1. α-cristobalite SiO2(101) with 4.9 single silanols per nm², etch step (*CH2)SiF2(CH3) + HCl(g) → *CH3 + SiClF2(CH3)(g) (HCl breaking the last Si-C back bond), 1.63 nm² cell: HSE06-D3(BJ)//r2SCAN+rVV10 with a ωB97M-V cluster correction (remark: r2SCAN+rVV10 missed its lab check on barriers) forward barrier from the adsorbed state 1.92 eV, ΔE‡ measured from the separated reactants 1.47 eV, reverse barrier from the adsorbed products 2.47 eV
2. Al<sub>3</sub>Sc (scandium trialuminide) (Pm-3m), free-standing [110] NW (diameter 1.55 nm), modeled as a periodic Al<sub>48</sub>Sc<sub>16</sub> cell of 64 atoms: r2SCAN meta-GGA mean change in bond length after relaxation, relative to the as-cut structure -0.2 %, maximum internuclear distance across the wire 14.7 Å
3. the gas-phase dissociation SnMe3(O2CH)⁻ (rearranged) → SnMe3⁻ + O2CH: ωB97M-V//ωB97X-D3(BJ) (remark: not checked against measurements) D(0 K) 2.81 eV
4. ordered Hf<sub>0.5</sub>Zr<sub>0.5</sub>O<sub>2</sub> (P2<sub>1</sub>), arsenic interstitial, chemically ordered alloy, elemental reservoirs (Δμ<sub>i</sub> = 0 for all species): r2SCAN with HSE06 band edges (remark: a lower state may be missing; not checked against measurements) formation energy with the Fermi level at midgap 6.48 eV, most stable charge state with the Fermi level at midgap 3 e
5. an O vacancy in amorphous In-Ga oxide (In:Ga = 2:1), mean over sites: DD-PBE0 (remark: a learned potential made the glass; not checked against measurements; leaves out sites that trap nothing, so probably too deep for the whole film; some of its traps are shallow in r2SCAN, and may ionise in a larger cell) (2+/0) CTL below the CBM -0.12 eV, (+2/0) charge transition level below the conduction band minimum, after any downhill hop in each charge state -0.27 eV, +2/0 transition level below the conduction band, with both charges kept at one site 0.07 eV
6. anatase TiO2 with 1 Be for Ti and 2 F for O in 8 formula units, lowest arrangement found, stress-free: DFT-LDA (remark: the same calculation in r2SCAN+rVV10 missed its lab check; these methods wrongly put other TiO2 phases below rutile) ΔE vs. rutile 11.5 meV per formula unit
7. Mo(110), with half a layer of O in threefold hollows (2×1), removal of one surface atom as Mo(g), in-plane supercell area: 1.12 nm2: r2SCAN+rVV10 (remark: not checked against measurements; an upper bound) E<sub>rem</sub>, lowest value among the sites found, any ligands sourced from the surface 7.58 eV
8. bare RuAl(110), surface Ru atom (bonded to H, 6 Al and 4 Ru, and to C of the adsorbate; level with the adsorbate-free surface's top heavy atom) beside reacted HfCp(NMe2)3 (split into C11H22HfN3 (on Al and Ru) and H (on Ru)), coverage 1.00 per nm²: r2SCAN ΔSCF on r2SCAN+rVV10 geometries (remark: its lab check passed, but had no case like this; its calibration, in a metal, may not carry over; other products may be lower) Ru 3d5/2 BE (vs. E<sub>F</sub>, one-point calibration to experiment) 278.64 eV
9. clean (100)-oriented TiN surface, inhibitor layer of N,N-dimethylaniline (bound by PhNMe2 → C8H10N* + ½ H2), grafting density 0.6 molecules/nm², 1.78 nm² simulation cell: r2SCAN+rVV10 (remark: its electronic state is in doubt) electron work function 2.89 eV
10. amorphous Si<sub>3</sub>N<sub>4</sub>, surface groups: 4.3 NH<sub>2</sub>/nm² + 4.3 NH/nm², reaction CoCp(CO)2 → Co(C5H5)(CO)* + CO (CoCp(CO)2 = dicarbonyl(cyclopentadienyl)cobalt), 1.16 nm² periodic slab, gas held at 10 Pa: transition-state theory on optB88-vdW//r2SCAN+rVV10 (remark: r2SCAN+rVV10 missed its lab check on sticking probabilities; a spin crossing wasn't calculated; its edge-sharing tetrahedra may be unusually reactive; its electronic state is in doubt; one patch of a glass that a learned potential made; the slab has a lower form; with estimated vibrations) log10 of the net turnover frequency in s⁻¹ at 150 °C, neglecting competing reactions -10.5, log10 of the net turnover frequency in s⁻¹ at 250 °C, neglecting competing reactions -8.8, log10 of the net turnover frequency in s⁻¹ at 350 °C, neglecting competing reactions -7.7, log10 of the net turnover frequency in s⁻¹ at 450 °C, neglecting competing reactions -6.9
11. amorphous In-Ga-Zn oxide (In:Ga:Zn = 2:1:1), In atom (bonded to 5 O; to 6 O without the defect; 2.23 Å from the defect) at an O vacancy (charge +2; the missing O was bonded to 2 In and 2 Ga; nearest metals In at 2.2 Å, In at 2.5 Å, Ga at 2.5 Å, Ga at 2.6 Å and In at 3.0 Å): LAK on r2SCAN geometries (remark: such values missed their lab check, which had only other elements; a learned potential made the glass; includes a lasting rearrangement of the glass) ¹¹⁵In nuclear quadrupole coupling constant (C_Q) 255 MHz
12. the gas-phase dissociation InMe(NiPr2) → InMe + NiPr2: r2SCAN-D4//ωB97X-D3(BJ) (remark: not checked against measurements) BDE at 0 K 1.03 eV
13. the reaction C2H5* → CH3CH* + H* on Si-terminated TiSi(210) (axes b < c < a): optB88-vdW//rev-vdW-DF2 (remark: not checked against measurements) energy change of the surface reaction, each species adsorbed on its own -0.20 eV
14. reaction TaCl<sub>5</sub>(OH<sub>2</sub>)(g) → TaCl<sub>5</sub>(g) + H<sub>2</sub>O(g): ωB97M-V//ωB97X-D3(BJ) (remark: not checked against measurements) BDE at 0 K 0.76 eV
15. clean Ge(100)-p(2×2) with buckled dimers, reaction Ge2H6 → GeH2(GeH3)* + H*, 1.28 nm² periodic slab model: optB88-vdW//r2SCAN+rVV10 (remark: not checked against measurements) E(adsorbed products) − E(separated reactants) -1.40 eV
16. 4H-silicon carbide, nitrogen interstitial, 4H polytype, charge 0, Cs symmetry, local vibrational mode: the 2nd highest of 4, mostly of atoms other than the defect's N: r2SCAN meta-GGA fraction of the mode's kinetic energy on a C atom 1.38 Å from the defect's N atom 0.75, normalised kinetic energy distribution (KED) weight of the Si atom contributing more to the mode out of 2 nearby 0.10, fraction of the mode's kinetic energy on a nearby Si atom (smaller contribution of 2 such atoms) 0.10, kinetic energy distribution (KED) fraction for the N atom in the defect 0.02